compound & symmetry & system & functional & density of states within about 0.4 eV of the Fermi energy [states/eV per atom] \\
\hline
A15 Ta3Sn & - & La substituting for Ta, 1-in-24 replacement & optB88-vdW & 0.956 \\
tetragonal Ta2VRh & P4_2/mmc & Ti substituting for Ta, 1-in-16 replacement & optB88-vdW & 0.889 \\